* WMoS4, sheet, +2% biaxial strain in its plane: HSE06@PBE calculated Eg^dir 2.053 eV
* Ti3Mo3Si5 in Cm, at 6 GPa: PBEsol cell volume per atom 14.8 Å3/atom
* Al3 Eu1 Ga1 in I-4m2, tetragonal, -1% (001) biaxial strain: SevenNet-l3i5 (machine-learned potential) cell volume per atom 21.2 Å3/atom
* Li2CdZnP2 in R3m, -1.5% uniaxial strain along [1-100]: PBE cell volume per atom 17.4 Å3/atom
* γ′-tetracobalt nitride: LDA magnetic moment 1.22 Bohr magnetons per atom
* C1 Ga2 S1 in P3m1, trigonal: PET-OMAD-S (machine-learned potential) lowest zone-center optical phonon frequency (negative if imaginary) 104.3 1/cm
* α-tin in Fd-3m, cubic: PBE density of electronic states g(E) within roughly 0.2 eV on either side of the Fermi level 0.048 states/eV per atom
* ordered InP0.5As0.5 in P-4m2, tetragonal, +3% (001) biaxial strain: LAK cell volume per atom 29.0 Å3/atom
* GeTeO4 in Cmmm, at 10 GPa: PBE+SOC calculated Eg^dir 1.669 eV
* TiVO4 in Pmn21: PBE ρ 3.935 g/cm³, mean distance to the closest neighbouring atom 1.875 Å, unit-cell parameter a 3.841 Å, length of lattice vector b 3.709 Å, unit cell dimension c 9.642 Å, minimum distance from V to any other atom 1.778 Å
* Ca2MgPbGe2 in P-4m2: revPBE E_f -0.27 eV per atom
* B2 Mn1 Nb1 in Amm2, orthorhombic, nonmagnetic calculation: PBE cell volume per atom 9.8 Å3/atom
* VN (vanadium mononitride) in Fm-3m, cubic, fixed NbN cell: PBE (remark: doubtful) electron spin polarization in an energy window around EF 57.60 %
* Mg1 Nb1 O6 Ta1 in P42nm, tetragonal: HSE06@PBE calculated Eg^dir 4.453 eV
* In6 S1 Se2 Te3, 2D form: r2SCAN ionization potential (IP) 5.44 eV
* ordered MnS0.5Se0.5 in C2/m, monoclinic: PBEsol unit-cell parameter a 6.295 Å, length of lattice vector b 3.655 Å, unit cell dimension c 6.345 Å, ρ 5.339 g/cm³, mean distance to the closest neighbouring atom 2.539 Å, lattice angle β of the conventional cell 109.7 deg